Calculated properties

crystal; space group; theory; shear modulus [GPa]; Young's modulus [GPa]; lab value
MoON; P-6m2; r2SCAN; 88; 237; -
Cu4 O8 Pt3 Zn1; C2/m, No. 12; r2SCAN+U; 41; 115; -
manganese(III) oxide (Mn2O3); R-3, No. 148; r2SCAN+U; 72; 190; -
LaCuSe2; P3m1; r2SCAN; 25; 67; -
Cu21 O1 Te16; Pm, No. 6; PBEsol; 22; 59; -
Mo1 W6; R-3m, No. 166; r2SCAN+D4; 158; 407; -
Cs2 Pb1 Si1; I41cd, No. 110; r2SCAN; 6; 16; -
Al1 Fe4 Si3; R-3m, No. 166; r2SCAN; 162; 403; -
Be2SiO4; I-4; r2SCAN; 106; 260; Be2SiO4 (phenacite, R-3): shear modulus = 98.9 GPa (single crystal, 298 K, isotropic average)
CuAuAsP3; P-1; r2SCAN+rVV10; 32; 86; -
N5 O2 Sc7; Immm, No. 71; r2SCAN; 159; 380; -
rutile nickel fluoride; P42/mnm, No. 136; r2SCAN+U; 43; 117; shear modulus = 45.9 GPa (rutile, 300 K, Hill average from single-crystal elastic constants, ultrasonic pulse)